Computed values

According to r²SCAN ΔSCF on r²SCAN+rVV10 geometries, a surface Mo atom (bonded to O and 10 Mo, and to Cl of the adsorbate; 1.1 Å below the adsorbate-free surface's top heavy atom) beside intact adsorbed SiMe3Cl on O-covered Mo(110) (0.50 ML, threefold sites, 2×1) (at a coverage of 0.89/nm²) (remark: its lab check passed, but had no case like this; at best metastable, as a reacted form is lower) has a Mo 3d5/2 BE (vs. EF, one-point calibration to experiment) of 228.12 eV, a Mo 3d5/2 binding energy shift relative to the substrate peak of 0.22 eV, a Mo 3d5/2 initial-state shift vs. the substrate line of 0.37 eV and a relaxation contribution to the Mo 3d5/2 chemical shift with respect to the substrate peak of -0.15 eV.